Computed values

| crystal | symmetry | case | theory | remark | result |
|---|---|---|---|---|---|
| ordered Cd0.5Hg0.5S0.25Se0.75 | P3m1, no. 156 | (11-20) face, 8.6 Å thick film | LDA | doubtful: it includes the strain energy of another functional's geometry | E_surf 0.36 J/m2 |
| CsTiSeS2 | P-1, no. 2 | (110) face, 3.4 Å thick film | HSEsol | doubtful: the k-mesh, or the interpolation on it, may be too coarse | calculated band-gap energy 0.49 eV |